DFT results

- KNaGdTaO5 (space group P4/nmm): DFT (PBEsol) unit-cell parameter a 5.639 angstrom, c-axis length 8.221 angstrom
- TiMoGe₄ (space group F222): DFT (r2SCAN) unit-cell parameter a 4.895 angstrom, b-axis length 8.693 angstrom, c-axis length 8.730 angstrom, ρ_calc 7.765 g/cm^3, avg. NN distance rNN 2.589 angstrom, minimum atomic pair distance r_min 2.572 angstrom
- Te₄O₉ (space group R-3), Te-site Pd (6-fold site), 1-in-8 replacement: r2SCAN+rVV10 unit-cell parameter a 9.306 angstrom, c-axis length 14.06 angstrom, mean dopant-site bond length (CN = 6) 1.977 angstrom, relative change in volume per atom -2.707 %
- BS₂ (space group P2₁/c), B-site Si (site 1 of 2), 1-in-16 replacement: r2SCAN+D3(BJ) unit-cell parameter a 6.833 angstrom, b-axis length 10.59 angstrom, c-axis length 7.619 angstrom, mean dopant-site bond length (CN = 3) 2.144 angstrom, relative change in volume per atom -0.404 %
- BeCdGe₂As₄ (space group I-4): DFT (r2SCAN) unit-cell parameter a 5.660 angstrom, c-axis length 11.20 angstrom
- rhombohedral double perovskite Ba₂BiTaO₆, Bi-site Ir, 1-in-4 replacement: DFT (PBEsol) unit-cell parameter a 5.964 angstrom, c-axis length 14.47 angstrom, mean dopant-site bond length (CN = 6) 2.140 angstrom, relative change in volume per atom -4.317 %
- SrMoGeO₅ (space group C2/c): DFT (r2SCAN) unit-cell parameter a 6.903 angstrom, b-axis length 9.216 angstrom, c-axis length 7.368 angstrom
- YI₃, two-dimensional (2D) nanosheet: DFT (PBEsol) unit-cell parameter a 4.115 angstrom, b-axis length 9.725 angstrom, geometric thickness (center to center of the outermost atoms) 4.691 angstrom
- Pb₃SnSe₃Te (space group Amm2): DFT (r2SCAN) unit-cell parameter a 4.403 angstrom, b-axis length 12.47 angstrom, c-axis length 8.808 angstrom
- Y₃Zr₃TaN₈ (space group R-3m): DFT (r2SCAN) unit-cell parameter a 6.517 angstrom, c-axis length 16.55 angstrom
- Y2Ni4ZnAs3 (space group C222): DFT (r2SCAN) unit-cell parameter a 5.638 angstrom, b-axis length 5.639 angstrom, c-axis length 9.778 angstrom
- Fe2CoPt3 (space group P4/mmm), Ni substituting for Fe (site 2 of 2), 25% Ni: DFT (r2SCAN) unit-cell parameter a 2.702 angstrom, c-axis length 22.34 angstrom, mean dopant-site bond length (CN = 12) 2.659 angstrom, relative change in volume per atom -0.863 %
- PdNb₂S₆ (space group C2/m): r2SCAN+D3(BJ) unit-cell parameter a 11.81 angstrom, b-axis length 3.274 angstrom, c-axis length 9.940 angstrom, β angle of the conventional unit cell 115.6 degrees
- Co₃Zn (space group P-6m2), Co-site Ni (next to 12 Co), 16.7% Ni doping: DFT (r2SCAN) unit-cell parameter a 2.520 angstrom, c-axis length 8.224 angstrom, mean dopant-site bond length (CN = 12) 2.484 angstrom, relative change in volume per atom -0.267 %
- H₃Sn₂PCO₃Cl₂ (space group P-1), C-site As, 1-in-4 replacement: r2SCAN+rVV10 unit-cell parameter a 4.714 angstrom, b-axis length 6.253 angstrom, c-axis length 13.71 angstrom, mean dopant-site bond length (CN = 3) 1.584 angstrom, relative change in volume per atom 4.017 %
- YCo₃O₆ (space group C2/m), Co-site Cd (site 1 of 2), 1-in-9 replacement: DFT (r2SCAN) unit-cell parameter a 5.016 angstrom, b-axis length 8.497 angstrom, c-axis length 5.515 angstrom, mean dopant-site bond length (CN = 6) 2.185 angstrom, relative change in volume per atom 4.077 %
- Ag₂CdGeS₄ (space group I-42m): DFT (r2SCAN) unit-cell parameter a 5.608 angstrom, c-axis length 11.71 angstrom
- MgHg3Se4 (space group I-42m), In substituting for Hg (site 1 of 2), 1 in 12: DFT (r2SCAN) unit-cell parameter a 6.146 angstrom, c-axis length 12.30 angstrom, mean dopant-site bond length (CN = 4) 2.635 angstrom, relative change in volume per atom 1.036 %
- BaCaCuAl (space group R3m), Al-site Ni, 1-in-7 replacement: DFT (r2SCAN) unit-cell parameter a 4.359 angstrom, c-axis length 24.12 angstrom, mean dopant-site bond length (CN = 3) 2.489 angstrom, relative change in volume per atom -1.424 %
- Mg5In6Al (space group Immm): DFT (r2SCAN) unit-cell parameter a 4.538 angstrom, b-axis length 8.724 angstrom, c-axis length 13.61 angstrom, ρ_calc 5.163 g/cm^3, avg. NN distance rNN 3.115 angstrom, minimum atomic pair distance r_min 3.088 angstrom
- Sc4C3 (space group I-43d): DFT (r2SCAN) unit-cell parameter a 7.203 angstrom; vs measured: a = 7.207 Å (anti-Th3P4 type)
- Ca₂Cr₂O₅ (space group Cm), Cr-site Co (4-fold site), 1-in-8 replacement: hybrid DFT (HSE06) (remark: not the ground state) unit-cell parameter a 7.724 angstrom, b-axis length 14.77 angstrom, c-axis length 5.363 angstrom, mean dopant-site bond length (CN = 4) 1.982 angstrom, relative change in volume per atom -0.102 %
- hcp Rh: DFT (PBEsol) unit-cell parameter a 2.696 angstrom, c-axis length 4.344 angstrom
- Fe₃Ir (space group R-3m), Ir-site Pt, 1-in-8 replacement: DFT (PBEsol) unit-cell parameter a 8.159 angstrom, c-axis length 2.569 angstrom, mean dopant-site bond length (CN = 8) 2.541 angstrom, relative change in volume per atom 0.338 %